compound; symmetry; system; theory; result
C2UW; Pnma, No. 62; tungsten-site rhenium, 25% Re; r2SCAN meta-GGA; density of electronic states g(E) within roughly 0.4 eV on either side of the Fermi level 1.005 states/eV per atom
BNZr2; Cmcm, No. 63; (100) surface plane, 8.3 Å film; vdW-DF; workfunction 3.13 eV
Pd3V; P63/mmc, No. 194; -; HSE06 hybrid DFT; calculated bandgap energy 0.00 eV
La6NOSn2; Fm-3m, No. 225; tin-site bismuth, 1 in 8; GGA-PBEsol; density of electronic states g(E) within roughly 0.4 eV on either side of the Fermi level 0.801 states/eV per atom